First-principles data

intermetallic CuAg5 in P4/nmm | r²SCAN | bulk modulus B0 109 GPa